{"compound": "cubic Rb₂OsF₆", "space_group": "Fm-3m", "system": "V_F⁰, 36-atom supercell, referenced to the pure elements", "method": "r²SCAN", "remark": "doubtful: the cells may differ in a second way, such as a distortion that only some of them made, so their differences needn't come from the stated change", "defect formation energy [eV]": 4.16}
{"compound": "CaCdI4", "space_group": "C2/m", "system": "neutral O interstitial, 36-atom cell, from the pure elements", "method": "LDA", "remark": "doubtful: it includes the strain energy of another functional's geometry", "defect formation energy [eV]": -0.58}
{"compound": "orthorhombic Ti₄TaV₃Si₈", "space_group": "Pmm2", "system": "neutral antisite vanadium on the titanium sublattice (site 4 of 4), 32-atom supercell, referenced to the pure elements", "method": "OFR2", "remark": "doubtful: it includes the strain energy of another functional's geometry", "defect formation energy [eV]": 0.47}
{"compound": "orthorhombic Cd₃S₂Se", "space_group": "Immm", "system": "V_S⁰, 30-atom supercell, referenced to the pure elements", "method": "PBEsol", "defect formation energy [eV]": 1.90}
{"compound": "triclinic WTiMo₂Te₈", "space_group": "P1", "system": "V_Te⁰ (site 2 of 8), 24-atom supercell, referenced to the pure elements", "method": "HSE06", "remark": "doubtful: it includes the strain energy of another functional's geometry", "defect formation energy [eV]": 1.39}
{"compound": "monoclinic Cd₃Hg₃S₂Te₄", "space_group": "Pm", "system": "V_Cd⁰ (next to 4 Te), 24-atom supercell, referenced to the pure elements", "method": "N12", "remark": "doubtful: it includes the strain energy of another functional's geometry", "defect formation energy [eV]": 1.98}
{"compound": "rhombohedral Ca₄AuAg₂", "space_group": "R-3m", "system": "V_Ca⁰ (5-fold site), 28-atom supercell, referenced to the pure elements", "method": "PBEsol", "defect formation energy [eV]": 1.36}
{"compound": "orthorhombic CaRh₂B₂", "space_group": "Fddd", "system": "V_B⁰, 30-atom supercell, referenced to the pure elements", "method": "r²SCAN", "defect formation energy [eV]": 1.74}
{"compound": "Hf3Ta2NbN6", "space_group": "P3m1", "system": "neutral Nb-on-Hf antisite (site 2 of 3), 48-atom cell, from the pure elements", "method": "HSE06", "remark": "doubtful: it includes the strain energy of another functional's geometry", "defect formation energy [eV]": 0.93}
{"compound": "TiMo2Ge6", "space_group": "C222", "system": "neutral Ge vacancy (next to 5 Ge, 2 Mo and 3 Ti), 36-atom cell, from the pure elements", "method": "PBEsol", "defect formation energy [eV]": 1.22}
{"compound": "TiAg2Al9", "space_group": "P4/mmm", "system": "neutral Al vacancy (site 2 of 4), 48-atom cell, from the pure elements", "method": "OFR2", "remark": "doubtful: it includes the strain energy of another functional's geometry", "defect formation energy [eV]": 0.37}
{"compound": "monoclinic ordered Ta₀.₆Nb₀.₄W", "space_group": "P2/m", "system": "W_Ta⁰ (next to 1 Nb, 3 Ta and 4 W), 40-atom supercell, referenced to the pure elements", "method": "r²SCAN", "defect formation energy [eV]": -0.17}
{"compound": "rhombohedral BaCaSbBr", "space_group": "R-3m", "system": "V_Ca⁰, 32-atom supercell, referenced to the pure elements", "method": "PBEsol", "defect formation energy [eV]": 4.08}
{"compound": "trigonal WMo₂VTe₈", "space_group": "P3m1", "system": "Teᵢ⁰, 36-atom supercell, referenced to the pure elements", "method": "rVV10", "remark": "doubtful: the cells may differ in a second way, such as a distortion that only some of them made, so their differences needn't come from the stated change", "defect formation energy [eV]": 1.91}
{"compound": "cubic V₆GeSb", "space_group": "Pm-3", "system": "Nᵢ⁰, 32-atom supercell, referenced to the pure elements", "method": "HSE06", "remark": "doubtful: it includes the strain energy of another functional's geometry", "defect formation energy [eV]": -0.28}
{"compound": "orthorhombic ordered In₀.₈₇₅Al₀.₁₂₅Sb", "space_group": "Amm2", "system": "Al_Sb⁰ (site 4 of 4), 32-atom supercell, referenced to the pure elements", "method": "LDA", "remark": "doubtful: it includes the strain energy of another functional's geometry", "defect formation energy [eV]": 1.85}
{"compound": "tetragonal Pd₄Cu₃Ga", "space_group": "I4/mmm", "system": "Pd_Ga⁰, 32-atom supercell, referenced to the pure elements", "method": "r2SCAN+SOC", "remark": "doubtful: it includes the strain energy of another functional's geometry", "defect formation energy [eV]": 1.97}
{"compound": "hexagonal Ba₃Sr₂Al₅Sn", "space_group": "P-6m2", "system": "Sn_Al⁰ (4-fold site), 33-atom supercell, referenced to the pure elements", "method": "N12", "remark": "doubtful: it includes the strain energy of another functional's geometry", "defect formation energy [eV]": -0.48}
{"compound": "trigonal Rb₂TcF₆", "space_group": "P-3m1", "system": "Fᵢ⁰, 27-atom supercell, referenced to the pure elements", "method": "r²SCAN", "defect formation energy [eV]": -2.16}
{"compound": "monoclinic Co₅NiAg₂", "space_group": "Cm", "system": "V_Co⁰ (site 1 of 5), 24-atom supercell, referenced to the pure elements", "method": "PBEsol", "defect formation energy [eV]": 1.08}
{"compound": "orthorhombic SiO₂", "space_group": "Cmc2₁", "system": "V_O⁰ (site 1 of 5), O-rich limit, 24-atom supercell", "method": "LAK", "remark": "doubtful: it includes the strain energy of another functional's geometry", "defect formation energy [eV]": 5.39}
{"compound": "triclinic CoCr₂SSe₃", "space_group": "P1", "system": "V_Se⁰ (site 2 of 3), 28-atom supercell, referenced to the pure elements", "method": "HSE06", "remark": "doubtful: it includes the strain energy of another functional's geometry", "defect formation energy [eV]": 2.79}
{"compound": "hexagonal Sc₆ZnSb₂", "space_group": "P-62m", "system": "V_Sb⁰, 27-atom supercell, referenced to the pure elements", "method": "r²SCAN", "defect formation energy [eV]": 4.12}
{"compound": "triclinic Bi₂Se₃", "space_group": "P-1", "system": "V_Se⁰ (4-fold site), Bi-rich limit, 30-atom supercell", "method": "HSE06", "remark": "doubtful: it includes the strain energy of another functional's geometry", "defect formation energy [eV]": 1.11}